{"compound": "interstitial Ag atom in the vicinity of the a-Al2O3/a-InGa3Zn2O8 interface", "system": "located 1.5 Å inside the amorphous InGa3Zn2O8 layer from interface 2, coordinated by 4 O at charge +3 and by 3 O + 1 Zn at charge +1", "method": "TASK", "remark": "one site in one model; one charge is only metastable; the glass itself may hold the carrier; includes a wider rearrangement of the stack; the defect moves or rebonds away from this site; not converged with the cell's size", "transition level above valence band of amorphous InGa3Zn2O8 (+3/+1) [eV]": -0.14, "transition level above valence band of amorphous InGa3Zn2O8 (+2/+1) [eV]": -0.28}